Calculated properties

r²SCAN predicts that Na5Zr2F13 (space group No. 12) has an effective electron mass in the c direction of 2.5 mₑ and an electron mass parallel to the b-axis of 7.7 mₑ.

r²SCAN predicts that Ti4Ta2Nb2W (space group P-1) has an elastic constant C44 of 56.4 GPa, an elastic constant C55 of 45.8 GPa, an elastic constant C66 of 45.6 GPa, an elastic constant C14 of 2.6 GPa, an elastic constant C15 of -2.6 GPa and an elastic constant C16 of -1.5 GPa.

r²SCAN gives YbBPO5 (space group No. 154) a B0 of 110 GPa.

r²SCAN predicts that Mg3Pd2In2 (space group No. 166) (remark: metallic, and in good metals electrons carry most of the heat) has a ratio of bulk modulus to shear modulus of 2.72, a longitudinal sound velocity of 4.23 km/s, a transverse wave speed cT of 2.10 km/s, a vm of 2.36 km/s, a Debye temperature of 262 K and a minimum lattice contribution to the thermal conductivity of 0.65 W m-1 K-1.